Simulation summary

[RPBE] Al at the Σ5 (210)[001] symmetric tilt grain boundary in fcc Cu, one solute atom per 0.86 nm² (remark: only its sign in r2SCAN was checked against measurements): change in Griffith work of interfacial separation per solute atom (Rice-Wang, negative if embrittling), solute at the energetically preferred site on either fracture surface = 0.11 eV
[optB88-vdW//rev-vdW-DF2] Hf/N-terminated HfN(100) with adsorbed Hf(NH)Cl3 (remark: the same calculation in rev-vdW-DF2 missed its lab check): formation energy relative to Hf(s), HCl(g), NH3(g) and H2(g) = -9.54 eV